Calculated properties

Ta on Ti's site in amorphous Ti42Si8N50 (mean over sites) was studied in RPBE on r2SCAN geometries (remark: not checked against measurements; a learned potential made the glass; other atoms move most in some hops; sites were chosen for an easy hop of the host's atom), where its relative activation energy for vacancy hopping vs Ti (barrier difference less binding) equals 0.26 eV.